When Al5NaP4Te2 (I-4m2) is calculated with DFT-r2SCAN, the heat of formation is -0.7 eV/atom.
We ran vdW-DF-cx on GeAt2 (P-3m1) and found that its atomic volume is 37 Å^3/atom.
We ran r²SCAN+rVV10 on ZnGe2P2 (F222) and found that its volumetric mass density is 4.46 g/cc, its decomposition energy (negative if stable) is 22 meV atom⁻¹ and its E_coh is 3.58 eV/atom.
We ran r²SCAN+rVV10 on SnAgTe2 (R-3m) and found that its volumetric mass density is 7.35 g/cc, its decomposition energy (negative if stable) is -26 meV atom⁻¹, its E_coh is 3.12 eV/atom and its DOS at the Fermi level is 0.22 per eV per atom.
When a (01-12)-oriented CrInO3 surface (R3c) is calculated with DFT-r2SCAN (remark: may be polar), the surface energy per unit area is 1.6 J m-2.
We ran DFT-r2SCAN on TaCo2B4 (Immm) and found that its magnetic moment is 0.0 μ_B/atom.
When Sc2Cd2O5 (Pbam) is calculated with r²SCAN+rVV10, the heat of formation is -2.7 eV/atom.
When Sn2SiO6 (Pnma) is calculated with r²SCAN+rVV10, the atomic volume is 12 Å^3/atom.
We ran DFT-PBEsol on the (211) surface of LuCr2Ga4 (I4/mmm) and found that its surface energy per unit area is 1.6 J m-2.
When chalcopyrite In0.5Al0.5As is calculated with DFT-r2SCAN, the modulus of rigidity (G) is 36 GPa and the tensile modulus is 92 GPa.
When Be7Mg5As8 (P3m1) is calculated with r²SCAN+rVV10, the volumetric mass density is 3.96 g/cc and the E_coh is 3.49 eV/atom.
When CuAgSF6 (P1) is calculated with r²SCAN+rVV10, the largest atomic magnetic moment is 0.73 μ_B, the magnetization is 0.00 T and the energy by which FM order is favored over the best competing order is -54 meV per magnetic atom.
When Hf3B (Pmn21) is calculated with DFT-r2SCAN, the volumetric mass density is 12.86 g/cc, the decomposition energy (negative if stable) is 7 meV atom⁻¹, the E_coh is 6.71 eV/atom and the DOS at the Fermi level is 0.40 per eV per atom.
When Ga2Mn3Y (P6/mmm) is calculated with DFT-r2SCAN, the magnetic moment is 0.0 μ_B/atom.
We ran r²SCAN+U on orthorhombic CoYO3 and found that its magnetic moment is 0.0 μ_B/atom.
When Ru2CrTa (Fm-3m) is calculated with DFT-r2SCAN, the magnetic moment is 0.0 μ_B/atom.